Simulation summary

formula	system	theory	remark	E$_{th}$ (thermochemical, 0 K) [eV]
gas-phase dissociative electron attachment e⁻ + V(NtBu)Br3 → VBr3 + NtBu⁻	-	ωB97M-V//ωB97X-D3(BJ)	not checked against measurements; the double hybrid and the other functionals disagree	3.23
gas-phase dissociative ionization e⁻ + La(NH2)(OEt)2 → La(OEt)2⁺ + NH2 + 2 e⁻	-	B2GP-PLYP-D3(BJ)//ωB97X-D3(BJ)	not checked against measurements	8.55
gas-phase dissociative ionization e⁻ + PtCl2(PMe3) → PtCl(PMe3) + Cl⁺ + 2 e⁻	-	ωB97M-V//ωB97X-D3(BJ)	not checked against measurements; includes a large, rough spin-orbit shift	16.33
gas-phase dissociative ionization e⁻ + Pt(NH2)(acac) → Pt(acac) + NH2⁺ + 2 e⁻	acac: acetylacetonato	B2GP-PLYP-D3(BJ)//ωB97X-D3(BJ)	not checked against measurements	14.75
the gas-phase dissociative ionization e⁻ + SF5Br → SF5⁺ + Br + 2 e⁻	-	CCSD(T)//ωB97X-D3(BJ)	not checked against measurements	11.46
gas-phase dissociative ionization e⁻ + La(NH2)(OiPr)2 → La(NH2)(OiPr)⁺ + OiPr + 2 e⁻	-	ωB97M-V//ωB97X-D3(BJ)	not checked against measurements	9.49
gas-phase dissociative electron attachment e⁻ + S(NEtMe)2 → S(NEtMe)⁻ + NEtMe	-	ωB97M-V//ωB97X-D3(BJ)	not checked against measurements	0.81
gas-phase dissociative electron attachment e⁻ + Pd(OH)(Me-amd) → Pd(Me-amd)⁻ (rearranged) + OH	Me-amd: N,N'-dimethylacetamidinato	r²SCAN-D4//ωB97X-D3(BJ)	not checked against measurements	1.95
dissociative electron attachment channel of gaseous V(tBu)Cl$_3$ that releases the tert-butyl anion and leaves neutral VCl$_3$	-	PBE0-D3(BJ)//ωB97X-D3(BJ)	not checked against measurements	1.80
dissociative electron attachment to gas-phase Ru(CO)$_3$(OH$_2$) producing Ru(CO)$_2$(OH$_2$)⁻ and CO	-	CCSD(T)//ωB97X-D3(BJ)	not checked against measurements; some of this molecule's thresholds have a large triples correction	0.63
gas-phase dissociative electron attachment e⁻ + MgCl(NEtMe) → MgCl + NEtMe⁻	-	B2GP-PLYP-D3(BJ)//ωB97X-D3(BJ)	not checked against measurements	2.33
gas-phase ion-pair formation e⁻ + TiCl3(SMe) → TiCl3⁻ + SMe⁺ (rearranged) + e⁻	-	CCSD(T)//ωB97X-D3(BJ)	not checked against measurements; some of this molecule's thresholds have a large triples correction	8.79
gas-phase dissociative electron attachment e⁻ + Y(vinyl)3 → Y(vinyl)2 + C2H3⁻	-	PBE0-D3(BJ)//ωB97X-D3(BJ)	not checked against measurements	2.84
gas-phase dissociative ionization e⁻ + Si(nPr)(OMe)3 → Si(nPr)(OMe)2⁺ + OCH3 + 2 e⁻	-	CCSD(T)//ωB97X-D3(BJ)	not checked against measurements	11.09
gas-phase dissociative electron attachment e⁻ + As(NEt2)2(OH) → As(NEt2)2⁻ + OH	-	PBE0-D3(BJ)//ωB97X-D3(BJ)	not checked against measurements	2.69
gas-phase dissociative electron attachment e⁻ + BMe2(acac) → BMe(acac) + CH3⁻	acac: acetylacetonato	B2GP-PLYP-D3(BJ)//ωB97X-D3(BJ)	not checked against measurements	2.31
gas-phase dissociative ionization e⁻ + HfCp(NMe2)3 → HfCp(NMe2)2 + NMe2⁺ (rearranged) + 2 e⁻	-	B2GP-PLYP-D3(BJ)//ωB97X-D3(BJ)	not checked against measurements	9.73
the gas-phase dissociative electron attachment e⁻ + MgCp(SiH3) → Mg(SiH3) + Cp⁻	-	ωB97M-V//ωB97X-D3(BJ)	not checked against measurements	1.89
gas-phase dissociative ionization e⁻ + Te(NEtMe)2 → Te(NEtMe)⁺ + NEtMe + 2 e⁻	-	CCSD(T)//ωB97X-D3(BJ)	not checked against measurements; a ground state's spin is unsure	9.09
the gas-phase dissociative ionization e⁻ + AsMe2(OSiMe3) → AsMe2⁺ + OSiMe3 + 2 e⁻	-	B2GP-PLYP-D3(BJ)//ωB97X-D3(BJ)	not checked against measurements	11.66
gas-phase dissociative electron attachment e⁻ + GaMe2(hmds) → GaMe(hmds)⁻ + CH3	hmds: bis(trimethylsilyl)amido	B2GP-PLYP-D3(BJ)//ωB97X-D3(BJ)	not checked against measurements	1.65
gas-phase dissociative ionization e⁻ + BMe2(Me-amd) → BMe(Me-amd) + CH3⁺ + 2 e⁻	Me-amd: N,N'-dimethylacetamidinato	ωB97M-V//ωB97X-D3(BJ)	not checked against measurements	13.18
gas-phase dissociative electron attachment e⁻ + Hf(NMe2)3(NSi2H6) → Hf(NMe2)2(NSi2H6)⁻ + NMe2	-	r²SCAN-D4//ωB97X-D3(BJ)	not checked against measurements	3.33
gas-phase EI fragmentation pathway Fe(CO)$_4$(PF$_3$) + e⁻ → [Fe(CO)$_4$]⁺ + PF$_3$ + 2e⁻	-	B2GP-PLYP-D3(BJ)//ωB97X-D3(BJ)	not checked against measurements; the double hybrid and the other functionals disagree; a ground state's spin is unsure	10.98
the gas-phase dissociative ionization e⁻ + IrCp(vtms) → Ir(vtms) + Cp⁺ + 2 e⁻	vtms: vinyltrimethylsilane	B2GP-PLYP-D3(BJ)//ωB97X-D3(BJ)	not checked against measurements	12.65
the gas-phase ion-pair formation e⁻ + MoO2Cl2(AsH3) → MoO2Cl2⁻ + AsH3⁺ + e⁻	-	CCSD(T)//ωB97X-D3(BJ)	not checked against measurements; some of this molecule's thresholds have a large triples correction	7.20
the gas-phase ion-pair formation e⁻ + ScCl2(NiPr2) → ScCl(NiPr2)⁺ (rearranged) + Cl⁻ + e⁻	-	PBE0-D3(BJ)//ωB97X-D3(BJ)	not checked against measurements	7.37
gas-phase ion-pair formation e⁻ + MgCp(tBu) → Mg(tBu)⁺ + Cp⁻ + e⁻	-	r²SCAN-D4//ωB97X-D3(BJ)	not checked against measurements	8.00
gas-phase dissociative ionization e⁻ + Nb(O)HEt2 → Nb(O)HEt + C2H5⁺ + 2 e⁻	-	PBE0-D3(BJ)//ωB97X-D3(BJ)	not checked against measurements	10.92
the gas-phase dissociative electron attachment e⁻ + TeMe(NHtBu) → TeMe⁻ + NHtBu	-	ωB97M-V//ωB97X-D3(BJ)	not checked against measurements	0.38
gas-phase ion-pair formation e⁻ + SbCl3(NMe3) → SbCl2(NMe3)⁺ + Cl⁻ + e⁻	-	PBE0-D3(BJ)//ωB97X-D3(BJ)	not checked against measurements	5.97
gas-phase dissociative ionization e⁻ + SbH2(OSiMe3) → SbH2⁺ + OSiMe3 + 2 e⁻	-	ωB97M-V//ωB97X-D3(BJ)	not checked against measurements	12.01